Simulation summary

isolated Pd adatom on Co(0001) at an A step (square microfacet) by transition-state theory on r2SCAN+rVV10 with RPBE's prefactor (remark: this method missed its lab check on barriers) => rate constant k(25 °C) per path for terrace hops 2.9e+09 s⁻¹, rate constant k(100 °C) per path for terrace hops 1.1e+10 s⁻¹, rate constant k(250 °C) per path for terrace hops 4.5e+10 s⁻¹
single Mn atom adsorbed at the B step edge (triangular microfacet) of Au(111) by transition-state theory on r2SCAN+rVV10 (remark: this method missed its lab check on barriers; the adatom is metastable, as it's lower once it enters or rearranges the surface; only a scale, as the barrier is under 3 kT) => rate constant k(25 °C) per path for terrace hops 1.6e+11 s⁻¹, rate constant k(100 °C) per path for terrace hops 2.7e+11 s⁻¹, rate constant k(250 °C) per path for terrace hops 4.9e+11 s⁻¹, rate constant k(400 °C) per path for terrace hops 7e+11 s⁻¹